Calculated properties

- Mg5Al2 (C2/m): PET-MAD-S 1.6 (machine-learned potential) ΔHf 0.01 eV per atom